DFT results

CuAgGa$_2$Se$_2$Te$_2$ (P1, no. 1), constrained to the CuAgAl$_2$Se$_2$Te$_2$ lattice by DFT (PBEsol) (remark: without LO-TO splitting) → highest phonon wavenumber at q = 0 (without LO–TO splitting) 234 1/cm
WPdSi$_2$ (P4/mmm, no. 123) by SG4 (remark: without LO-TO splitting) → highest phonon wavenumber at q = 0 (without LO–TO splitting) 347 1/cm
Cs$_4$Na$_2$Li$_2$TeSe$_3$ (Fmm2, no. 42), pressurized to 6 GPa by DFT (PBEsol) (remark: without LO-TO splitting) → highest phonon wavenumber at q = 0 (without LO–TO splitting) 355 1/cm
MoGeO$_2$ (R$\bar{3}$m, no. 166), [11$\bar{2}$0] axis strained by -3%, remaining dimensions unchanged by SevenNet-0 (machine-learned potential) (remark: without LO-TO splitting) → highest phonon wavenumber at q = 0 (without LO–TO splitting) 606 1/cm
YNaSSe (Cmm2), on the lattice of YAgSSe by DFT (PBEsol) (remark: without LO-TO splitting) → highest phonon wavenumber at q = 0 (without LO–TO splitting) 410 1/cm
ZrCoNiSi2 (I-4m2), -1% uniaxial strain along [001] by PET-OMat-S (machine-learned potential) (remark: without LO-TO splitting) → highest phonon wavenumber at q = 0 (without LO–TO splitting) 480 1/cm
Zr4C3N (P4/mmm) by DFT (PBEsol) (remark: without LO-TO splitting) → highest phonon wavenumber at q = 0 (without LO–TO splitting) 580 1/cm
VTiCN (R3m), at 5 GPa by HISS (remark: without LO-TO splitting) → highest phonon wavenumber at q = 0 (without LO–TO splitting) 773 1/cm
Bi$_2$STeF$_2$ (P3m1, no. 156) by HSE06+D3 (remark: without LO-TO splitting) → highest phonon wavenumber at q = 0 (without LO–TO splitting) 269 1/cm
LaY$_2$NC$_2$ (P$\bar{3}$m1, no. 164), +1% (0001) biaxial strain by r2SCAN meta-GGA (remark: without LO-TO splitting) → highest phonon wavenumber at q = 0 (without LO–TO splitting) 466 1/cm
orthorhombic AgCoIn₂Bi₂ (F222, No. 22) by r2SCAN meta-GGA (remark: without LO-TO splitting) → highest phonon wavenumber at q = 0 (without LO–TO splitting) 145 1/cm
V2CoC (R3m) by PET-OMat-S (machine-learned potential) (remark: without LO-TO splitting) → highest phonon wavenumber at q = 0 (without LO–TO splitting) 727 1/cm
chalcopyrite-type BeSiP$_2$ by PET-OMAD-S (machine-learned potential) (remark: without LO-TO splitting) → highest phonon wavenumber at q = 0 (without LO–TO splitting) 601 1/cm
Rb$_2$LiRhBr$_6$ (P$\bar{3}$m1, no. 164), ε_[11$\bar{2}$0] = +3%, uniaxial by r2SCAN meta-GGA (remark: without LO-TO splitting) → highest phonon wavenumber at q = 0 (without LO–TO splitting) 287 1/cm
Nb$_2$C (P$\bar{3}$m1, no. 164), ε_[0001] = -2.4%, uniaxial by CHGNet 0.3.0 (machine-learned potential) (remark: without LO-TO splitting) → highest phonon wavenumber at q = 0 (without LO–TO splitting) 322 1/cm
SiSSe (Ima2, no. 46), pressurized to 6 GPa by r2SCAN+D3(BJ) (remark: without LO-TO splitting) → highest phonon wavenumber at q = 0 (without LO–TO splitting) 608 1/cm